compound & space group & case & method & remark & lattice thermal conductivity at 300 K (free paths limited by boundaries to 20 nm) [W/(m K)] & lattice thermal conductivity at 300 K (free paths limited by boundaries to 100 nm) [W/(m K)] & lattice thermal conductivity at 300 K (free paths limited by boundaries to 1000 nm) [W/(m K)] \\
\hline
rutile tin(IV) oxide & #136 & B-on-Sn substitution ($\mathrm{B_{Sn}}$), orientationally averaged, 1×10²⁰ cm⁻³ defects in the -1 charge state, B displaced on relaxation into an interstitial–vacancy-like pair, without phonon–carrier scattering & r²SCAN + T-matrix and Boltzmann transport & this method missed its lab check on dopants that give free carriers; the defect's scattering is probably a little low & 8.72 & 14.0 & 20.7 \\